Within BEEF-vdW, W substituting for V in ZrVRh6 (space group P4/mmm) (1 in 4) is found to have a D(E) averaged from about 0.4 eV below to about 0.4 eV above EF of 0.756 states/eV per atom.

Within HSE06, Ta4Co5Sb5 (space group I-4) is found to have a calculated largest eigenvalue gap in the neighborhood of the Fermi level of 1.522 eV and a calculated gap between the highest occupied and lowest unoccupied levels of 1.522 eV.

Within r2SCAN, the (10-10) surface of Sc3Rh2PdGa3 (space group P-62m) (6.2 Å film) is found to have a vacuum work function of 3.57 eV.

Within PBEsol, SrCoO6At (space group P312) (remark: without LO-TO splitting) is found to have a highest Γ-point phonon frequency of 640 cm-1.

Within HSE06, Sr2HfZrO6 (space group I4/m) is found to have a mean atomic volume of 13.7 Å^3/atom.

Within B3LYP, In6Te2SeS12 (space group I4/m) (remark: doubtful: it includes the strain energy of another functional's geometry) is found to have an energy relative to the composition-weighted average of In2TeS4 and In2SeS4 in their I4/m forms of 3.978 meV atom⁻¹.

Within BEEF-vdW, a lanthanum substitutional on strontium (La_{Sr}) in SrIrZn2 (space group R3m) (1 in 8) (remark: doubtful: it includes the strain energy of another functional's geometry) is found to have a ΔE_sub of -0.57 eV.

Within r2SCAN, a manganese substitutional on copper (Mn_{Cu}) in IrRhCuSi (space group F-43m) (1 in 8) is found to have an a of 5.872 Å, an average nearest-neighbor distance at the 8-coordinate dopant site of 2.550 Å and a volume change per atom of 0.642 %.

Within r2SCAN+D3(BJ), the (001) Hf2Pt3 surface (space group I4/mmm) (21.8 Å film) is found to have a γ_surf of 2.62 J m-2.

Bi substituting for S (next to 1 S) in BaPd2S4 (space group P21/m) (1 in 16) was studied in HSE06, where its calculated largest eigenvalue gap in the neighborhood of the Fermi level equals 0.429 eV, its calculated gap between the highest occupied and lowest unoccupied levels equals 0.429 eV, its net spin magnetisation per cell equals 1 Bohr magnetons and its maximum local spin moment equals 0.259 Bohr magnetons.

NaLi3Mn2Br4Cl4 (space group Pm) was studied in GW (G0W0 from r2SCAN), where its calculated band gap equals 5.71 eV.

The (010) face of YAlO3 (yttrium orthoaluminate) (space group Pmc21) (11.3 Å film) was studied in HSEsol, where its calculated lowest direct bandgap equals 5.156 eV.

the (010) La2AlSi surface (space group Amm2) (11.2 Å film) was studied in LDA (remark: doubtful: it includes the strain energy of another functional's geometry), where its γ_surf equals 1.23 J m-2.

A neutral rhodium vacancy (V_{Rh}) in MgMoRh2 (space group P4/mmm) (32-atom cell, from the pure elements) was studied in r2SCAN, where its E_f equals 2.53 eV.

WCo3 (space group I4/mmm) was studied in r2SCAN, where its D(E) averaged from about 0.4 eV below to about 0.4 eV above EF equals 0.630 states/eV per atom, its electron spin polarization in an energy window around EF equals -18.89 % and its maximum local spin moment equals 1.150 Bohr magnetons.

A mercury substitutional on indium (Hg_{In}) in β-W-type Nb3In (1 in 8) was studied in r2SCAN, where its a equals 5.303 Å, its average nearest-neighbor distance at the 12-coordinate dopant site equals 2.969 Å and its volume change per atom equals -0.199 %.

Within r2SCAN, the (100) Au5Ag2Al surface (space group Pbam) (5.6 Å film) is found to have a vacuum work function of 4.51 eV.

A neutral calcium-on-tin antisite defect (Ca_{Sn}) (8-fold site) in CaMg4Sn3 (space group P4/mmm) (32-atom cell, from the pure elements) was studied in PBEsol, where its E_f equals 3.30 eV.

Ti6Ag5Au3 (space group Amm2) was studied in MACE-MPA-0 (machine-learned potential), where its mean atomic volume equals 17.2 Å^3/atom.

Within rev-vdW-DF2, a 2D form of TiSn2Pt2Se10 (space group C2/m) (1 layer) is found to have an IP of 5.64 eV.

Within r2SCAN, CdHg2Se3 (space group Cmc21) (remark: doubtful: two programs disagree under PBEsol) is found to have a mean atomic volume of 29.5 Å^3/atom.

Within r2SCAN, Pd14SnSb (space group P4/mmm) is found to have a D(E) averaged from about 0.4 eV below to about 0.4 eV above EF of 0.957 states/eV per atom.

A zinc substitutional on molybdenum (Zn_{Mo}) (site 1 of 2) in MoN (molybdenum mononitride) (space group P63/mmc) (1 in 16) was studied in r2SCAN+SOC, where its D(E) averaged from about 0.4 eV below to about 0.4 eV above EF equals 0.354 states/eV per atom.

A neutral Sn-on-Se antisite (site 2 of 2) in La4SnSbSe2 (space group P2/m) (32-atom cell, from the pure elements) was studied in r2SCAN+D3(BJ) (remark: doubtful: it includes the strain energy of another functional's geometry), where its E_f equals 2.85 eV.